Simulation summary

Crystal	Space group	System	Theory	Remark	Result
SnV₂O₆	C2/c	with the lattice vectors of SnNb₂O₆	PET-OMAD-S (machine-learned potential)	-	lowest optical phonon frequency at Γ (imaginary shown as negative) -82.85 cm^-1
TiNbCuAl₅	P4/mmm	-	PET-OMat-S (machine-learned potential)	-	C44 78.09 GPa; νH 0.251; vL (polycrystal) 6.818 km/s; polycrystalline shear wave velocity 3.931 km/s; Debye temperature (elastic) 518.8 K
Mg₃Cu₂In	P4/mmm	(001) plane strained biaxially by -1.5%	MS0	doubtful: the k-mesh, or the interpolation on it, may be too coarse	ΔE vs. the undeformed cell 3.360 meV/atom; avg. in-plane stress (+ = tension) -1.743 GPa
Hf₃ZrSe₈	C2/m	-	HSE06	-	theoretical min. direct gap 0.649 eV
LaZrAu₂Ge₂	P3̄m1	-	LDA	-	density of states N(E) averaged over approximately EF ± 0.2 eV 0.712 states/eV per atom
palmierite-type Ba₃V₂O₈	-	+1.5% [11̄00] uniaxial strain	r²SCAN+D3(BJ)-ATM+SOC	-	ΔE vs. the undeformed cell 0.898 meV/atom; σ (uniaxial, tension positive) 1.213 GPa
Mg₃Zr₂	R3̄m	-	r²SCAN	-	theoretical density 3.635 g/cm³; mean NN distance 3.146 angstrom; cell length a 3.226 angstrom; lattice constant c 38.82 angstrom; mean distance between the zirconium site and the 12 closest atoms 3.194 angstrom
Ta₂CoRu₅	I4/mmm	-	r²SCAN	-	mean atomic volume 14.1 Å3/atom